DFT results

compound, symmetry, system, functional, mean outward relaxation of the nearest neighbours around the defect [Å], maximum displacement of a host atom from its unrelaxed position [Å]
GaAl2Sb3, P3m1, "neutral Ga-on-Al antisite (site 2 of 2), 24-atom cell", r²SCAN, -0.009, 0.011
HfSi7C8, Pm, "neutral Si antisite on the C site (site 2 of 8), 32 atoms per supercell", r²SCAN, 0.233, 0.329
Al3NPSb, Cm, "neutral P vacancy, 36 atoms per supercell", r²SCAN, -0.204, 0.425
MnPd, Pm-3m, "neutral Mn vacancy, 32-atom cell", LDA, -0.083, 0.083
Zr2CS MAX phase, -, "neutral Zr vacancy, 32 atoms per supercell", r²SCAN, 0.124, 0.124
GaAlPSb, Cm, "neutral P-on-Sb antisite, under -1.5% of biaxial strain in the (10-10) plane (on the ordered crystal's own axes), 36-atom cell", PBEsol, -0.200, 0.222
Ti2MoNi, Fm-3m, "neutral Ti antisite on the Mo site, 32 atoms per supercell", PBEsol, 0.031, 0.031
Ge3Si5, R3m, "neutral Ge vacancy (site 3 of 3), 32-atom cell", PBEsol, -0.200, 0.304
ceria (CeO2), Fm-3m, "neutral O vacancy, 24 atoms per supercell", PBE, 0.084, 0.189
LaPd2Ge2, I4/mmm, "neutral La antisite on the Pd site, 25 atoms per supercell", r²SCAN, 0.302, 0.314
TiTa2Ge2Si4, C2, "neutral Ta vacancy, 27-atom cell", PBE, -0.054, 0.161
CdZnO2, P3m1, "neutral Cd antisite on the Zn site (site 2 of 2), 32 atoms per supercell", r²SCAN, 0.169, 0.185